free-standing (101) slab of tetragonal (P42/nmc) ZrO2 with 6 cation layers, hkl for a 3.6 × 3.6 × 5.2 Å cell, bare, 1 × (Zr → Sr) and 1 V_O per 45 Å² cell, dopants mid-slab
functional: LDA on r²SCAN+rVV10 geometries
remark: not checked against measurements; the doped film is only metastable
solution energy (taking up rock-salt SrO and giving off monoclinic ZrO2): 0.223 eV per Sr
magnitude of the change on doping in the vacuum-level step: 0.14 eV

a free-standing (101) film of 6 cation layers cut from tetragonal (P42/nmc) Hf0.5Zr0.5O2, indexed on a 3.6 × 3.6 × 5.2 Å cell, Hf and Zr in alternate planes, bare, doped with 1 Sr for Hf and 1 O vacancy per 45 Å² cell, dopants in the middle layers
functional: r²SCAN on r²SCAN+rVV10 geometries
remark: not checked against measurements; the doped film is only metastable
solution energy (taking up rock-salt SrO and giving off monoclinic HfO2): 1.281 eV per Sr
magnitude of the change on doping in the vacuum-level step: 0.14 eV